B4 zinc oxide, pair made of Zn-site Ag and O-site N, charge -1, spin 1/2, about C3v symmetry, nucleus: Zn with 1 N at 1.92 Å and 3 O at 1.99 to 2.02 Å, 1.92 Å from the atom with the most spin, mean of 3 alike
functional: DFT-HSE06
remark: the isotropic part lacks core polarization
⁶⁷Zn HFC tensor eigenvalue of least magnitude: -17.2 MHz
intermediate-magnitude principal value of the ⁶⁷Zn hyperfine tensor: -18.6 MHz
zinc-67 hyperfine interaction along the principal axis of strongest coupling: -23.4 MHz

hydroxylated hexagonal La2O3(0001) with 10.0 × 10¹⁴ OH per cm², band of the Hf-O stretch of O bonded to Hf and three La (mixed with the skeletal bend at La bonded to eight O; one mode per cell) at the reacting site after the step O-HfCl3* + H2O → O-HfCl2(OH)* + HCl (earlier: HfCl4 binds at O-H and loses Cl as HCl), cell covering 1.2 square nanometres
functional: r2SCAN+rVV10
remark: such values missed their lab check in r2SCAN+rVV10; one of several forms of this termination; the product may have lower forms
harmonic frequency: 653 cm⁻¹

α-quartz silica, pair made of Si-site Ga and a Cu interstitial defect, -1 charge state, S = 1/2, symmetry close to C1
functional: DFT-HSE06
remark: this charge is never the stable one
total net spin on copper atoms: 0.35 electrons
total net spin on gallium atoms: 0.00 electrons
total net spin on oxygen atoms: 0.43 electrons
total net spin on silicon atoms: 0.22 electrons

the reaction NH3* + O* → NH2* + OH* on Al-terminated Ni2Al3(10-11)
functional: rev-vdW-DF2
r(N···H) of the scissile bond in the transition structure: 1.36 Å
dTS(H-O), forming bond: 1.19 Å
magnitude of the imaginary vibrational wavenumber at the saddle point, slab kept rigid: 840 cm⁻¹
net adsorbate charge at the transition state from Bader analysis: -1.72 e
ΔZPE‡ (forward): -0.13 eV

BaF2(111) slab, reaction Ba* + 2 F* + 2 NH3(g) → Ba vacancy + BaF2(NH3)2(g) at a top Ba atom (originally bonded to 7 F), simulation cell with a 1.48 nm² cross-section parallel to the surface
functional: HSE06-D3(BJ)//r2SCAN+rVV10
remark: not checked against measurements
overall ΔE per removed atom: 4.55 eV

NbCl5···CH3C(O)OH reactant complex on the gas-phase protonolysis pathway to Nb(CH3C(O)O)Cl4 + HCl, singlet spin state
functional: PBE0-D3(BJ)//ωB97X-D3(BJ)
remark: not checked against measurements
ΔH(298 K) relative to separated reactants: -85.0 kJ/mol

tungsten (space group Pm-3n), substitutional La, energetically preferred site among the inequivalent ones
functional: RPBE on r2SCAN geometries
remark: not checked against measurements
heat of solution of La from bulk lanthanum: 4.56 eV

ordered Mg0.5Zn0.5Se (space group P-4m2), Mg-site Re, ordered alloy
functional: DFT-HSE06
full width at half maximum of the emission band at 300 K for electron capture at charge +2: 0.28 eV

silicon (space group P6_3/mmc), cleavage fracture on (0001) planes, hex-diamond structure, cleavage through the 2.37 Å gap between atomic planes
functional: r2SCAN+rVV10 on r2SCAN geometries
remark: not checked against measurements
rigid W_sep (both faces together, unrelaxed): 3.53 J/m^2
peak cohesive stress in unrelaxed cleavage, approximated by the stress at r2SCAN's peak-stress opening: 23.4 GPa

bixbyite In2O3 (space group Ia-3), N on O's site next to Zn on In's site, charge +3, spin 1/2, on the In site with 6 O at a mean 2.19 Å, about C1 symmetry, nucleus: O with 1 N at 1.33 Å and 2 In at 2.29 to 2.31 Å, 1.33 Å from the atom with the most spin, mean of 2 alike
functional: r2SCAN on HSE06 geometries
eQV_zz/h at the ¹⁷O nucleus: -11.4 MHz
local spin population from Voronoi analysis: 0.154 electrons

the transition state of the gas-phase ligand exchange SnCl4 + SiF4 → SnCl3F + SiClF3, singlet path
functional: ωB97X-D3(BJ)
magnitude of ν_imag: 48 cm⁻¹
q_Hirshfeld (first reactant fragment): 0.20 e

reaction CuI* + Al* → AlI* + Cu* on Al-terminated θ-CuAl2(001) precovered with 15.7 Al per nm², 1.46 nm² of surface per periodic cell
functional: rev-vdW-DF2
remark: this method puts whole depositions too far uphill; the surface itself rearranges; it may split as it lands; an adsorbed state may be short-lived
reaction energy E_rxn, non-interacting separate adsorbates: -0.18 eV

amorphous In-Ga-Zn oxide (In:Ga:Zn = 1:2:1), O atom (bonded to 1 In and 2 Ga; 2.74 Å from the defect) at an O vacancy (charge 0; the missing O was bonded to 2 In, 1 Ga and 1 Zn; nearest metals Zn at 1.7 Å, In at 2.1 Å, In at 2.1 Å, Ga at 2.5 Å and In at 3.3 Å)
functional: DFT-r2SCAN
remark: not checked against measurements; a learned potential made the glass; with the core hole its sign may differ
O 1s binding energy shift in the initial-state approximation, relative to the O mean in the pristine film: 0.37 eV
change in the atom's initial-state O 1s binding energy on introducing the defect: 0.29 eV

a-GaZnO (Ga:Zn = 1:2), Zn atom (with a share of the trapped electrons; neighbours O at 1.94, 2.04 and 2.19 Å; nearest metal Ga at 2.47 Å; 3.65 Å from the defect) at interstitial H (charge -1; as a hydroxyl; nearest metals Zn at 2.5 Å, Ga at 2.5 Å, Zn at 2.6 Å, Zn at 2.7 Å and Zn at 3.0 Å)
functional: LAK ΔSCF on r2SCAN geometries
remark: not checked against measurements; a learned potential made the glass; metals trap two of the electrons, and in HSE06 such forms are almost never as stable as charge +1; includes a lasting rearrangement of the glass; without the cell's charged background, about 0.2 eV higher per unit of positive charge
zinc 2p core-level binding energy minus its mean value in the film without defects: -0.18 eV

SiH4 adsorbed on a Ni/Si-terminated NiSi(111) slab already carrying 1.9 dmap per nm², 1.54 nm² cell, dmap: 1-dimethylamino-2-propoxide
functional: optB88-vdW//rev-vdW-DF2
remark: the same calculation in rev-vdW-DF2 missed its lab check on clean surfaces; an adsorbed state may be short-lived; the layer has a lower arrangement that the search missed; the clean surface's cell may differ in width; it binds differently on the clean surface
ΔE_ads relative to the clean surface (positive = weaker adsorption): -0.10 eV

a-InGaO (In:Ga = 3:1), O atom (neighbours Ga at 1.82 Å (which has 3 O), In at 2.19 Å (6 O), In at 2.24 Å (6 O), In at 2.56 Å (6 O); 2.87 Å from the defect) at an O vacancy (charge +1; the missing O was bonded to 2 In and 1 Ga; nearest metals Ga at 1.7 Å, In at 2.3 Å, In at 2.4 Å, In at 3.1 Å and Ga at 3.5 Å)
functional: LAK on r2SCAN geometries
remark: not checked against measurements; a learned potential made the glass; this form is never the stable one in HSE06
isotropic ¹⁷O hyperfine constant a_iso: -36.7 MHz
smallest-magnitude principal component of the oxygen-17 hyperfine interaction: -23.6 MHz
intermediate-magnitude principal component of the oxygen-17 hyperfine interaction: -23.8 MHz
principal ¹⁷O hyperfine coupling constant of largest magnitude: -62.8 MHz

rutile SnO2 (space group P42/mnm), In on Sn's site next to interstitial H, charge +1, spin 1/2, about C1 symmetry
functional: PBEsol on HSE06 geometries
total net spin on hydrogen atoms: 0.00 electrons
total net spin on indium atoms: 0.00 electrons
total net spin on oxygen atoms: 1.03 electrons
total net spin on tin atoms: -0.03 electrons

monoclinic zirconia, pair made of Zr-site Ge and O-site N, charge +3, on the O site with 3 Zr at 2.05 to 2.16 Å, atom: N with 2 O at 1.40 to 1.45 Å, 1 Ge at 1.89 Å and 1 Zr at 2.50 Å, part of the defect
functional: r2SCAN ΔSCF
remark: such values missed their lab check
ΔEB(N 1s) relative to N_O (q = -1): 6.87 eV
initial-state N 1s binding-energy shift with respect to the N_O defect with charge -1: 6.28 eV
N 1s XPS shift due to final-state effects (referenced to nitrogen substituting for oxygen in the -1 charge state): 0.59 eV

the gas-phase protolysis Ni(CH2CHCH2)Cp + (CH3)3CNH2 → Ni((CH3)3CNH)Cp + CH3CHCH2
functional: transition-state theory with Eckart tunneling on PW6B95-D3(BJ)//ωB97X-D3(BJ)
remark: the same calculation in ωB97M-V missed its lab check on rates; needs a change of spin, so may be far slower
log10 of the triplet-channel high-pressure limiting rate coefficient in cm³ molecule⁻¹ s⁻¹ at 100 °C: -26.8
log10 of the triplet-channel high-pressure limiting rate coefficient in cm³ molecule⁻¹ s⁻¹ at 200 °C: -24.3
log10 of the triplet-channel high-pressure limiting rate coefficient in cm³ molecule⁻¹ s⁻¹ at 300 °C: -22.7
log10 of the triplet-channel high-pressure limiting rate coefficient in cm³ molecule⁻¹ s⁻¹ at 400 °C: -21.5

Si–Si bond-breaking reaction of NH4⁺/F⁻ with SiH(SiH3)(OH)-SiH3, a cluster model for silicon, in water, 1 M pre-complexed etchant, +3 explicit H2O, associative route, alternative to the lowest route found
functional: DLPNO-CCSD(T)/CBS//B3LYP-D4 plus ωB97M-V/SMD solvation
remark: this method missed its lab check
free energy of activation ΔG_act (25 °C, max. rise from reactants or any prior minimum): 70.8 kJ/mol

amorphous In-Ga-Zn oxide (In:Ga:Zn = 10:1:1), O atom (bonded to 4 In; 2.94 Å from the defect) at an O vacancy (charge 0; the missing O was bonded to 4 In; nearest metals In at 1.7 Å, In at 2.0 Å, In at 2.5 Å, In at 2.9 Å and Zn at 3.7 Å)
functional: HSE06 on r2SCAN geometries
remark: such values missed their lab check; a learned potential made the glass
electric quadrupole coupling constant C_Q of the O-17 nucleus: -2.24 MHz

corundum (alumina), pair made of Al-site C and Al-site La, energetically preferred configuration in each charge state
functional: DD-r2SCAN
remark: not checked against measurements
V_rel (q = +2, EF = VBM): 19.0 Å3
V_rel (q = +2, EF = CBM): 35.1 Å3

reaction Rh(MeCp)(chd)* → Rh(chd)* + (MeCp)* on Rh(211) precovered with 11.2 H per nm², 1.78 nm² cell, chd: 1,3-cyclohexadiene
functional: rev-vdW-DF2
remark: this method missed its lab check on clean surfaces' barriers
TS energy vs. gas-phase reactant: -2.13 eV

TiO2(001) (anatase, hydroxylated, terminal OH at 4.7 nm⁻²), surface Ti atom (bonded to 5 O, and to O of the adsorbate; 1.4 Å below the adsorbate-free surface's top heavy atom) beside the adsorbed product of the step O-TiF3* + H2O → O-TiF2(OH)* + HF (earlier: TiF4 binds at O-H and loses F as HF), θ = 0.78 nm⁻²
functional: HSE06 ΔSCF on r2SCAN+rVV10 geometries
remark: its lab check passed, but had no case like this; the real surface's full reconstruction is left out; its calibration, in a metal, may not carry over; the product may have lower forms; less sure for a transition metal in a compound
binding energy Eb of the titanium 2p3/2 level with respect to the vacuum level of the surface without adsorbates (calibrated to one measured line): 463.68 eV

ruthenium (0001) bearing a complete H adlayer in the fcc positions, C atom (bonded to N and 3 C; one of 2 alike) of intact adsorbed SiH2(NHtBu)2, θ = 0.63 nm⁻²
functional: r2SCAN ΔSCF on r2SCAN+rVV10 geometries
remark: its lab check passed, but had no case like this; at best metastable, as a reacted form is lower; a charge-transfer final state, so the main line may lie higher
EB(C 1s) (EF = 0, calibrated to one experimental line): 285.99 eV

amorphous In-Ga-Zn-O (In:Ga:Zn = 1:4:1), In atom (with a share of the trapped electrons; neighbours O at 2.07, 2.10, 2.11 and 2.21 Å; nearest metal Ga at 2.61 Å; 4.79 Å from the defect) at interstitial H (charge -1; as a hydroxyl; nearest metals Ga at 2.5 Å, Ga at 2.6 Å, In at 2.8 Å, Ga at 2.8 Å and Ga at 3.6 Å)
functional: DFT-r2SCAN
remark: a learned potential made the glass; metals trap two of the electrons, and in HSE06 such forms are almost never as stable as charge +1
increase in s-electron count within the atomic sphere relative to the same atom without the defect: 0.05

second transition state in the aqueous cleavage of the Si-O bond of Si(C(CH3)3)(OH)2-OSiH3 (a cluster model of a low-k film or a silane's monolayer) by HF2⁻, 3 further explicit waters, etchant at 1 mol/L, associative path; at this point: Si-O breaks and H transfer
functional: B3LYP-D4/C-PCM
silicon–oxygen separation along the bond to the leaving group: 1.916 Å
magnitude of the imaginary frequency ν‡: 129 cm⁻¹

tetragonal barium titanate (space group P4mm), Ba-site Gd
functional: DD-RSH-CAM
remark: the perfect host is probably unstable at 0 K; this method missed its lab check on levels
emission linewidth at 300 K for hole capture by the 0 charge state: 0.74 eV

amorphous In-Ga-Zn-O (In:Ga:Zn = 1:3:2), O atom (bonded to 1 In and 2 Ga; 3.98 Å from the defect) at interstitial H (charge -1; as a hydroxyl; nearest metals Zn at 2.4 Å, Zn at 2.4 Å, Zn at 2.4 Å, Ga at 2.6 Å and In at 2.7 Å)
functional: DFT-r2SCAN
remark: such values missed their lab check; a learned potential made the glass; metals trap two of the electrons, and in HSE06 such forms are almost never as stable as charge +1; includes a lasting rearrangement of the glass
electric quadrupole coupling constant C_Q of the O-17 nucleus: 4.95 MHz
asymmetry parameter of the nuclear quadrupole interaction: 0.21

HfO2/GaN(0001) interface with a nearby oxygen vacancy, 4.7 Å inside the a-HfO2 layer, measured from interface 2 with the N-face (000-1) of GaN, site bonded to 3 Hf atoms
functional: TASK
remark: one site in one model; not converged with the cell's size; a lower structure may be missing; the same calculation in HSE06 missed its lab check
effective Hubbard correlation energy U of the defect at charge +1: -0.68 eV

fluorinated monoclinic HfO2(001) with 7.6 × 10¹⁴ bridging F atoms/cm², O atom (bonded to H and O, and to Hf of the surface; donating an H bond to F, donating an H bond to O; one of 2 alike) of intact adsorbed H2O2, θ = 0.95 nm⁻²
functional: PBEsol ΔSCF on r2SCAN+rVV10 geometries
remark: its lab check passed, but had no case like this; one of several forms of this termination; the surface is metastable, as it has a lower form; less sure, as electrons probably drifted into a level that the hole pulls down
binding energy Eb of the oxygen 1s level with respect to the vacuum level of the surface without adsorbates (calibrated to one measured line): 540.28 eV
O 1s relative binding energy (substrate line set to zero): 3.77 eV

hafnium (space group P6_3/mmc), vacancy-assisted Rh migration, on the Hf sublattice, in a pair with one Hf vacancy
functional: DFT-r2SCAN
remark: not checked against measurements
in-plane migration barrier, (001) plane: 0.79 eV
upper bound on the migration barrier for three-dimensional diffusion: 0.85 eV
energy of the highest solute–vacancy exchange transition state above the lowest-energy solute–vacancy pair: 0.79 eV
binding energy of the solute–vacancy pair (positive values mean binding): 0.14 eV